{"formula": "Co3Ba2KO6", "sg": "Fmm2", "xc": "PBE+U", "net moment [μB per atom]": 0.25}
{"formula": "SnPbAg2Se4", "sg": "I-4", "case": "+3.38% shear strain between [110] and [001]", "xc": "PBE+D3(BJ)", "remark": "doubtful", "mean electron mass [electron masses]": 0.44}
{"formula": "In2Pb2O5", "sg": "Ima2", "xc": "DFT-PBE", "energy of formation [eV per atom]": -1.26}
{"formula": "Al2PAs", "sg": "R3m", "xc": "HSE06+D3(BJ)", "calculated band gap [eV]": 2.07}
{"formula": "Al2SeS", "case": "atomically thin sheet, +3% biaxial strain in its plane", "xc": "DFT-PBEsol", "energy relative to the unstrained cell [meV/atom]": 15.17, "mean in-plane stress, positive in tension [N/m]": 2.675}
{"formula": "WHfO4", "sg": "Pc", "xc": "PET-OMAD-S (machine-learned potential)", "volume [Å³ per atom]": 10.8}
{"formula": "GeS", "sg": "R3m", "case": "-1% uniaxial strain along [0001]", "xc": "MACE-MPA-0 (machine-learned potential)", "energy relative to the unstrained cell [meV/atom]": 0.141, "uniaxial stress, positive in tension [GPa]": -0.264}
{"formula": "wurtzite InAs", "sg": "P63mc", "xc": "GFN1-xTB (tight binding)", "elastic constant C44 [GPa]": 11.15, "Poisson's ratio (Hill average)": 0.378, "Vickers hardness (empirical estimate) [GPa]": 2.123, "longitudinal speed of sound in a polycrystal [km/s]": 3.579, "transverse speed of sound in a polycrystal [km/s]": 1.584, "elastic Debye temperature [K]": 175.0, "experiment": "InAs (F-43m): Poisson's ratio 0.28 (polycrystal), longitudinal speed of sound 4.2 km/s, transverse speed of sound 2.35 km/s; InAs (cubic, F-43m): Debye temperature 251 K; InAs (sphalerite, F-43m): Knoop hardness 384 kgf/mm², or 3.77 GPa"}
{"formula": "GaIn2PAs2", "sg": "P3m1", "case": "+2% uniaxial strain along [0001]", "xc": "HSEsol", "calculated band gap [eV]": 0.49}
{"formula": "CsSb2Se4", "sg": "P-1", "case": "+3% biaxial strain in the (001) plane, other dimensions held", "xc": "DFT-PBEsol", "hole mass (harmonic mean over directions) [m_e]": 0.833, "energy relative to the unstrained cell [meV/atom]": 7.982, "mean in-plane stress, positive in tension [GPa]": 1.327}
{"formula": "GaBAsP", "sg": "R3m", "case": "+1.5% uniaxial strain along [1-100], other dimensions held", "xc": "DFT (LDA)", "lowest optical phonon at the zone centre (negative if imaginary) [cm⁻¹]": 100.5}
{"formula": "NbWCo6", "sg": "P-6m2", "case": "-1.2% biaxial strain in the (0001) plane", "xc": "LDA (VWN)", "density of states within about 0.2 eV of the Fermi level [states/eV per atom]": 0.956}
{"formula": "BaV3Mn4O12", "sg": "P1", "xc": "PBE+U", "largest spin moment on one atom [μB]": 4.540}
{"formula": "GaInTe2", "case": "atomically thin sheet", "xc": "HSEsol", "calculated band gap [eV]": 1.97}
{"formula": "NbTaLi2O6", "sg": "R3", "case": "+1.6% uniaxial strain along [11-20]", "xc": "PET-MAD-S 1.6 (machine-learned potential)", "volume [Å³ per atom]": 10.6}
{"formula": "NbTaP2", "sg": "Imm2", "case": "-1% uniaxial strain along [010]", "xc": "DFT-PBEsol", "energy relative to the unstrained cell [meV/atom]": 1.397, "uniaxial stress, positive in tension [GPa]": -2.823}
{"formula": "InGaPBi", "sg": "R3m", "xc": "DFT-PBEsol", "energy of formation [eV per atom]": -0.08}
{"formula": "CdZnCa4Li2", "sg": "R-3m", "case": "-3% biaxial strain in the (0001) plane", "xc": "DFT-PBEsol", "strain normal to the (0001) plane [%]": 1.953}
{"formula": "hexagonal HfB2", "case": "+2.4% biaxial strain in the (0001) plane, other dimensions held", "xc": "DFT (LDA)", "density of states within about 0.2 eV of the Fermi level [states/eV per atom]": 0.108, "energy relative to the unstrained cell [meV/atom]": 23.39, "mean in-plane stress, positive in tension [GPa]": 15.65}
{"formula": "Al3Co", "sg": "P4/mmm", "xc": "MACE-MPA-0 (machine-learned potential)", "bulk modulus [GPa]": 92}
{"formula": "Al2CS", "sg": "R3m", "case": "-1% uniaxial strain along [11-20]", "xc": "DFT-PBE", "lowest optical phonon at the zone centre (negative if imaginary) [cm⁻¹]": 147.8}
{"formula": "CdBe2N2", "sg": "P-3m1", "xc": "GW (G₀W₀@LDA)", "calculated smallest direct gap [eV]": 2.785}
{"formula": "SnLi8O6", "sg": "P63cm", "xc": "DFT-PBE", "remark": "doubtful: it includes the strain energy of another functional's geometry", "energy of formation [eV per atom]": -1.80}
{"formula": "Pb2SnTiO6", "sg": "P4mm", "xc": "MACE-MPA-0 (machine-learned potential)", "elastic constant C11 [GPa]": 223.4, "elastic constant C12 [GPa]": 62.81, "elastic constant C13 [GPa]": 67.90, "elastic constant C33 [GPa]": 70.33, "elastic constant C44 [GPa]": -41.66}